Computed values

MgPd₂Cu, (110) thin film, thickness ≈ 11 Å, Mn substituted for the outermost Cu by WC => density of states within about 0.2 eV of the Fermi level 0.358 states/eV per atom, largest spin moment on one atom 4.040 μB
MgScAu₂ [Fm3̄m], (110)-oriented surface, t_film = 9.3 Å by HSE06 hybrid DFT => density of states within about 0.2 eV of the Fermi level 0.435 states/eV per atom
YbPb₃ [Pm3̄m] by r2SCAN meta-GGA (remark: doubtful) => density of states within about 0.2 eV of the Fermi level 0.419 states/eV per atom, mean Fermi velocity 4.778 10⁵ m/s
NiSiP₂ [P3m1], (112̄0)-oriented surface, t_film = 6.9 Å by r2SCAN meta-GGA => density of states within about 0.2 eV of the Fermi level 0.523 states/eV per atom
W₅Mo₄, (100) thin film, thickness ≈ 9 Å, Ta substituted for the outermost W by DFT (PBEsol) (remark: doubtful) => density of states within about 0.2 eV of the Fermi level 0.859 states/eV per atom
CaMgNi₂In₄ [Amm2] by r2SCAN meta-GGA => density of states within about 0.2 eV of the Fermi level 0.397 states/eV per atom
WCrFeAl [F4̄3m], (110)-oriented surface, t_film = 6.2 Å by DFT (PBEsol) => density of states within about 0.2 eV of the Fermi level 0.848 states/eV per atom, spin polarisation near the Fermi level -21.46 %, largest spin moment on one atom 2.471 μB
SrFeB [P4/nmm], (100)-oriented surface, t_film = 5.5 Å by r2SCAN meta-GGA => density of states within about 0.2 eV of the Fermi level 0.587 states/eV per atom, spin polarisation near the Fermi level -3.18 %, largest spin moment on one atom 2.173 μB
CrIr₅ [Cmmm], (010)-oriented surface, t_film = 17.0 Å by HSE06 hybrid DFT => density of states within about 0.2 eV of the Fermi level 0.609 states/eV per atom, spin polarisation near the Fermi level 25.83 %, largest spin moment on one atom 2.825 μB
Pd4Au3 [Immm], (010) surface, 9.9 Å film by HSE06 hybrid DFT => density of states within about 0.2 eV of the Fermi level 0.482 states/eV per atom
Mg₃PdZn [C2/m] by r2SCAN meta-GGA => density of states within about 0.2 eV of the Fermi level 0.275 states/eV per atom
Y2ScIn2 [P4/mbm], (100) surface, 7.8 Å film by BEEF-vdW => density of states within about 0.2 eV of the Fermi level 1.496 states/eV per atom
YHfP₂, (112̄0) thin film, about 8 Å thick, orientation given in the ordered crystal's axes, with dysprosium in place of the outermost yttrium by DFT (PBEsol) => density of states within about 0.2 eV of the Fermi level 1.184 states/eV per atom, spin polarisation near the Fermi level -70.92 %, largest spin moment on one atom 4.539 μB
Pt₄Ni₄Ga, (100) thin film, ~8 Å thick, indexed on the ordered crystal's axes by r2SCAN meta-GGA => density of states within about 0.2 eV of the Fermi level 0.884 states/eV per atom, spin polarisation near the Fermi level -58.04 %, largest spin moment on one atom 0.782 μB
TaPt5 [Cmmm], (100) surface, 9.8 Å film by DFT (PBEsol) => density of states within about 0.2 eV of the Fermi level 0.784 states/eV per atom
BiSb₃Te₆ [Imm2] by DFT (PBEsol) => density of states within about 0.2 eV of the Fermi level 0.660 states/eV per atom
SrAu₄CuGa₂ [R3̄m] by r2SCAN meta-GGA => density of states within about 0.2 eV of the Fermi level 0.369 states/eV per atom
CsCl-type ScZn, (110)-oriented surface, t_film = 4.7 Å by r2SCAN meta-GGA => density of states within about 0.2 eV of the Fermi level 1.494 states/eV per atom
NbMnFeAl [F-43m] by DFT (PBEsol) => density of states within about 0.2 eV of the Fermi level 0.920 states/eV per atom, mean Fermi velocity 2.056 10⁵ m/s, spin polarisation near the Fermi level -77.21 %, shear modulus (Hill average) 113.8 GPa, Young's modulus (Hill average) 290.4 GPa, elastic constant C11 352.8 GPa
Sc₅GeS₄ [I4/m], (001)-oriented surface, t_film = 10.4 Å by r2SCAN-L => density of states within about 0.2 eV of the Fermi level 0.421 states/eV per atom
Pt₂Cu₃Al₂ [R3m] by BEEF-vdW => density of states within about 0.2 eV of the Fermi level 0.428 states/eV per atom
Sr₂Pt₄Si₃ [I4̄m2], (100)-oriented surface, t_film = 8.3 Å by DFT (PBEsol) => density of states within about 0.2 eV of the Fermi level 0.526 states/eV per atom
MgSc₂Pd₄Sn [R3̄m], (112̄0)-oriented surface, t_film = 11.4 Å by vdW-DF2 => density of states within about 0.2 eV of the Fermi level 0.562 states/eV per atom
HfNiGe₂ [P4/nmm], (100)-oriented surface, t_film = 5.7 Å by HSE06 hybrid DFT => density of states within about 0.2 eV of the Fermi level 0.412 states/eV per atom
Sc₅GeS₅ [C2/m], (010)-oriented surface, t_film = 7.8 Å by HISS => density of states within about 0.2 eV of the Fermi level 0.264 states/eV per atom
NbMo₃S₈ [Cm], two-dimensional (2D) nanosheet, 1L by r2SCAN+D3(BJ) => density of states within about 0.2 eV of the Fermi level 0.271 states/eV per atom
Pt₃Au₂, (0001) thin film, parent-cubic {111} orientation, thickness of about 12 Å, with replacement of the outermost platinum by copper by PBEsol+SOC => density of states within about 0.2 eV of the Fermi level 0.390 states/eV per atom
Nb₂WMo₆ [C2/m] by r2SCAN meta-GGA => density of states within about 0.2 eV of the Fermi level 0.489 states/eV per atom
BaMgGaSn2 [I-4m2], (100) surface, 4.7 Å film by r2SCAN meta-GGA => density of states within about 0.2 eV of the Fermi level 0.881 states/eV per atom
Sc₂Pt₂Ga [Immm], (100)-oriented surface, t_film = 4.2 Å by r2SCAN+SOC => density of states within about 0.2 eV of the Fermi level 0.713 states/eV per atom
La₄YIn₅ [P4/mmm], (110)-oriented surface, t_film = 8.1 Å by r2SCAN meta-GGA (remark: doubtful: the cell's symmetry or starting geometry may have kept it from a lower structure) => density of states within about 0.2 eV of the Fermi level 1.260 states/eV per atom
Zr2Ni2Ag [P4/mbm] by DFT (PBEsol) => density of states within about 0.2 eV of the Fermi level 0.746 states/eV per atom, shear modulus (Hill average) 55.64 GPa, Young's modulus (Hill average) 148.5 GPa, elastic constant C11 219.2 GPa, elastic constant C12 105.8 GPa, elastic constant C13 126.0 GPa